wurtzite zinc oxide in P6$_{3}$mc, substitutional arsenic impurity at the oxygen site, charge 0, spin 1/2, about Cs symmetry, nucleus: Zn with 3 O at 1.95 to 1.97 Å and 1 As at 2.33 Å, 2.33 Å from the atom with the most spin, mean of 2 alike; r2SCAN on HSE06 geometries (remark: the isotropic part lacks core polarization); isotropic hyperfine coupling constant of ⁶⁷Zn: 6.98 MHz; Zn-67 anisotropic HFCC A$_{dip}$ (A∥ = A$_{iso}$ + 2A_dip): 4.78 MHz
InGaZnO$_{4}$ (IGZO) in P2/m, substitutional iron impurity at the gallium site, Ga and Zn ordered in rows, charge +1, spin 2, about Cs symmetry, nucleus: Zn with 4 O at 1.97 to 2.00 Å, 3.33 Å from the atom with the most spin, mean of 2 alike; r2SCAN on HSE06 geometries (remark: the isotropic part lacks core polarization); isotropic hyperfine coupling constant of ⁶⁷Zn: 1.76 MHz; Zn-67 anisotropic HFCC A$_{dip}$ (A∥ = A$_{iso}$ + 2A_dip): 0.37 MHz
diamond cubic Si in Fd-3m, Ge on Si's site next to Zn on Si's site, charge -1, spin 1/2, about Cs symmetry, nucleus: Zn with 3 Si at 2.35 Å and 1 Ge at 2.55 Å, part of the defect, 2.55 Å from the atom with the most spin; DD-PBE0 on HSE06 geometries (remark: sensitive to the k-mesh; the isotropic part lacks core polarization); isotropic hyperfine coupling constant of ⁶⁷Zn: -5.25 MHz; Zn-67 anisotropic HFCC A$_{dip}$ (A∥ = A$_{iso}$ + 2A_dip): 8.80 MHz